DFT results

CaLaCoGa [F4̄3m] was studied in PET-OMat-S (machine-learned potential) (remark: not the ground state; without LO-TO splitting), where its highest zone-center phonon frequency equals 182 cm-1. Within BEEF-vdW, SrAu₂PdGe [Imm2] is found to have a volume of 22 Å³/atom. Within r2SCAN meta-GGA, ordered Sn₀.₅Ge₀.₅O₂ [Pnc2] is found to have a volume of 10 Å³/atom. CaRu2GeP [I4mm] was studied in DFT (PBEsol), where its density of states within about 0.2 eV of the Fermi level equals 0.513 states/eV per atom, its shear modulus (Hill average) equals 73.54 GPa, its Young's modulus (Hill average) equals 185.3 GPa, its elastic constant C11 equals 248.5 GPa, its elastic constant C12 equals 99.80 GPa and its elastic constant C13 equals 79.90 GPa.